1. CF adsorbed on bare Ru(0001), coverage 0.99 per nm², intact: RPBE shortest bond from adsorbate C to surface Ru 2.03 Å
2. clean RuAl(110) with adsorbed C2H4, molecularly adsorbed at 1.00 per nm²: RPBE shortest bond from adsorbate C to surface Ru 2.26 Å
3. pyrrole adsorbed on bare RuO2(110), molecularly adsorbed at 0.85 per nm²: r²SCAN+rVV10 (remark: the slab's magnetism is unchecked; the slab's magnetism is probably much exaggerated) shortest bond from adsorbate C to surface Ru 2.32 Å, shortest bond from adsorbate N to surface Ru 2.27 Å, shortest bond from adsorbate C to surface O 1.38 Å, largest change in C-C bond length on adsorption 0.237 Å, largest change in C-N bond length on adsorption 0.182 Å, largest change in C-H bond length on adsorption 0.019 Å
4. CH3CHCCCH2 adsorbed on Ru/Si-terminated CsCl-type RuSi(110): rev-vdW-DF2 shortest bond from adsorbate C to surface Ru 2.28 Å, shortest bond from adsorbate C to surface Si 1.88 Å, longest C-C bond length within the adsorbate 1.50 Å